NbW2S4Te2 in Cm was studied in rev-vdW-DF2 (remark: doubtful: it includes the strain energy of another functional's geometry), where its formation enthalpy equals -0.76 eV atom⁻¹. O at the C position in Y$_2$MnAuC in P4/mmm (1 of 6 replaced) was studied in HSE06, where its cell spin magnetic moment equals 0.001 Bohr magnetons. Ru3OsTe4Se4 in C2/m was studied in PBEsol, where its formation enthalpy equals -0.29 eV atom⁻¹. Within LDA, the (010) surface of CoGa$_2$ in Cmcm (thickness t = 12.6 Å) (remark: doubtful: it includes the strain energy of another functional's geometry) is found to have a surface energy per unit area of 1.54 J/m2. Within HSE06, the (11$\bar{2}$0) surface of Mo$_3$Ru$_2$Ni in P$\bar{6}$m2 (thickness t = 4.1 Å) (remark: doubtful) is found to have a density of states N(E) averaged over approximately E$_F$ ± 0.2 eV of 0.574 states/eV per atom. Within N12, Ta at the Ni position in spinel Ni$_2$GeO$_4$ (1 of 8 replaced) (remark: doubtful: the moment doesn't fit the electron count, so bands are partly filled on this k-mesh) is found to have a cell spin magnetic moment of 11.18 Bohr magnetons and a maximum atom-resolved spin moment of 1.440 Bohr magnetons. The (110) surface of Ga2Al3O8 in C2/m (14.5 Å film) was studied in r2SCAN+rVV10, where its E$_{vac}$ − E$_F$ equals 6.94 eV. Within r2SCAN+SOC, the (110) surface of Nb$_5$Te$_4$ in I4/m (thickness t = 7.3 Å) (remark: doubtful: it includes the strain energy of another functional's geometry) is found to have a surface energy per unit area of 0.43 J/m2. The (100) surface of Cs4RuO4 in I4/m (4.3 Å film) was studied in r2SCAN (remark: not the ground state), where its net spin moment equals 0.22 μB/atom. Within r2SCAN, the (110) surface of RuNi2Ga3 in P4/mmm (8.5 Å film) is found to have an average nearest-neighbor distance of 2.465 angstrom, a distance between the top and bottom atomic planes of the slab of 6.589 angstrom and a smallest interatomic separation of 2.386 angstrom. Ta$_8$Ni in I4/mmm was studied in r2SCAN+rVV10, where its density of states N(E) averaged over approximately E$_F$ ± 0.2 eV equals 0.796 states/eV per atom. Within r2SCAN, the (110) surface of ScHfCo$_2$ in P4/mmm (thickness t = 8.8 Å) is found to have a net spin moment of 0.28 μB/atom. Pt at the Pd position (10-fold site) in Pd$_2$GeSi in P4mm (1 of 16 replaced) was studied in MACE-MPA-0 (machine-learned potential), where its substitutional energy equals -0.06 eV. Within r2SCAN+D3(BJ), Si at the Pt position in A15 Ti$_3$Pt (1 of 8 replaced) is found to have a substitutional energy of 0.52 eV. The (110) surface of TaMn4Al3 in P4/mmm (6.3 Å film) was studied in r2SCAN, where its E$_{vac}$ − E$_F$ equals 4.59 eV. In at the C position (site 3 of 3) in Ag$_2$CO$_3$ in P$\bar{6}$ (1 of 6 replaced) was studied in DD-r2SCANH, where its cell spin magnetic moment equals 1 Bohr magnetons and its maximum atom-resolved spin moment equals 0.082 Bohr magnetons. Within LDA, the (10$\bar{1}$0) surface of UCuGa in P6$_3$/mmc (thickness t = 7.9 Å) is found to have a surface energy per unit area of 1.78 J/m2. A neutral P vacancy in CsCaP in P4/nmm (48-atom cell, from the pure elements) was studied in AM05 (remark: doubtful: it includes the strain energy of another functional's geometry), where its formation energy E$_f$ equals 4.38 eV. Sc$_3$PtNi$_2$ in P4/mmm was studied in PBEsol, where its density of states N(E) averaged over approximately E$_F$ ± 0.2 eV equals 0.606 states/eV per atom. Within LDA, a neutral H interstitial in CsNaC2 in Pbcm (32-atom cell) (remark: doubtful) is found to have a cell spin magnetic moment of 0.000 Bohr magnetons and a maximum atom-resolved spin moment of 0.000 Bohr magnetons. A 2D sheet of Pt$_2$S$_3$Se in P2/m (2-layer) was studied in HSE06+D3, where its cleaving energy equals 0.36 J/m2. Within r2SCAN, As substituting for Ge (9-fold site) in Sc3Ni4Ge4 in Immm (1 in 12) is found to have a density of states N(E) averaged over approximately E$_F$ ± 0.4 eV of 0.493 states/eV per atom. Within r2SCAN, As at the Ge position (site 2 of 4) in Sn$_3$Ge$_4$ in R$\bar{3}$m (1 of 24 replaced) is found to have a substitutional energy of 0.24 eV. The (110) surface of Co$_4$Pt$_3$Pd$_2$Ni in P4/mmm (thickness t = 3.8 Å) was studied in HSE06 (remark: doubtful: the cells may be in different spin or electronic states, so their differences needn't come from the stated change), where its net spin moment equals 1.20 μB/atom. Within r2SCAN, the (010) surface of Li$_3$SbNi$_2$O$_6$ in C2/m (thickness t = 8.9 Å) is found to have a maximum atom-resolved spin moment of 1.658 Bohr magnetons. Within HSE06+D3, a sheet of RhPoBr in C2/m (1 layer) is found to have a calculated minimum direct energy gap of 2.205 eV. Within r2SCAN+D4, a neutral vacant Zn site (site 4 of 6) in Zn$_3$SSe$_2$ in P3m1 (supercell of 36 atoms) is found to have a calculated max. energy gap near E$_F$ of 2.114 eV and a calculated energy gap between occupied and unoccupied states of 0.000 eV. Within HSE06, a neutral Cd-on-Hg antisite (site 3 of 3) in MgCdHg6Se8 in Amm2 (32-atom cell, from the pure elements) (remark: doubtful: it includes the strain energy of another functional's geometry) is found to have a formation energy E$_f$ of -0.93 eV. A neutral vacant S site in HfSnS$_2$Te$_2$ in P$\bar{3}$m1 (supercell of 24 atoms) was studied in HSE06+D3(BJ), where its density of states N(E) averaged over approximately E$_F$ ± 0.4 eV equals 0.145 states/eV per atom. A 2D sheet of Ga$_2$TeS in P$\bar{3}$m1 (2-layer) was studied in rev-vdW-DF2, where its electron effective mass equals 0.14 mₑ. Within v2-sregTM, a neutral Zr vacancy in Zr2V3Ir in P63/mmc (36-atom cell) is found to have a density of states N(E) averaged over approximately E$_F$ ± 0.4 eV of 1.165 states/eV per atom. Within r2SCAN, Sb at the Zn position in chalcopyrite-type ZnSiP$_2$ (1 of 10 replaced) (remark: doubtful) is found to have a cell spin magnetic moment of 0.408 Bohr magnetons and a maximum atom-resolved spin moment of 0.062 Bohr magnetons.